DFT results

Task: estimate the PBEsol on HSE06 geometries result for the (Ga_As–Zn_Ga) defect complex in gallium monoarsenide (spin-1/2 center with charge 0, near-Cs symmetry) (remark: probably depends on the cell's size).
Answer: integrated spin density summed over all As sites 0.51 electrons, integrated spin density summed over all Ga sites 0.48 electrons and integrated spin density summed over all Zn sites 0.01 electrons